First-principles data

A neutral carbon vacancy (VC) (next to 2 Hf and 4 Ti) in ordered Hf0.2Ti0.8C (C2/m) (30-atom cell, from the pure elements) was studied in HSE06 (remark: doubtful: it includes the strain energy of another functional's geometry), where its formation enthalpy equals 0.77 eV.

Within PBEsol, the (001) surface of Mg2Y (I41/amd) (6.9 Å film) is found to have a surface energy of 0.94 J m⁻².